{"formula": "carbon dioxide", "sg": "No. 205", "case": "P replacing O", "xc": "r²SCAN+rVV10, against HSE06's band edges", "remark": "relaxed again to a volume 8% smaller than its try's", "defect donor level below the conduction band edge [eV]": 6.23, "acceptor ionization energy [eV]": 5.92, "deepest defect level measured from the nearest band edge [eV]": 2.82, "photon energy ħω_max at the maximum of the defect emission band [eV]": 5.53, "classical energy barrier to non-radiative capture at the defect [eV]": 19.66}
{"formula": "AlSbI6", "sg": "No. 12", "xc": "r²SCAN+rVV10", "E_f [eV per atom]": -0.55}
{"formula": "ErAsSe", "sg": "No. 62", "xc": "r²SCAN+rVV10", "crystal density [g/cm^3]": 8.30, "energy above the lowest-energy combination of other phases [meV atom⁻¹]": -62, "N(EF) [per eV per atom]": 0.01}
{"formula": "Ni8Si", "sg": "No. 139", "xc": "r²SCAN", "V/N [Å3/atom]": 10.5}
{"formula": "GeSeS", "sg": "P21/c", "xc": "r²SCAN", "E_f [eV per atom]": -0.36}
{"formula": "HfNi2Si", "sg": "No. 194", "xc": "r²SCAN", "V/N [Å3/atom]": 13.5}
{"formula": "InBaSb", "sg": "No. 156", "xc": "r²SCAN+rVV10", "remark": "with most of the surface rearranged", "flatness of the equilibrium crystal habit": 1}
{"formula": "Ta3TeI4Br3", "sg": "No. 156", "xc": "HSE06+D3", "V/N [Å3/atom]": 28.1}
{"formula": "MoV8Gd7F48", "sg": "No. 12", "xc": "r²SCAN+U", "V/N [Å3/atom]": 16.7}
{"formula": "NbSnSrNaO6", "sg": "No. 4", "xc": "HSE", "computed E_gap [eV]": 5.04}
{"formula": "Rh2Mo", "sg": "No. 62", "case": "(103) face", "xc": "r²SCAN", "specific surface energy [J/m^2]": 2.74}
{"formula": "Zn8Te7S", "sg": "No. 216", "xc": "r²SCAN", "magnetization M [μB per atom]": 0.00}